Computed values

La at the Σ3 (111)[1-10] symmetric tilt grain boundary in bcc Mo, one solute atom per 0.69 nm² by RPBE (remark: only its sign in r2SCAN was checked against measurements) → Rice-Wang strengthening energy per solute atom (positive = strengthening, negative = embrittling), solute in its most stable site on either fracture surface -3.14 eV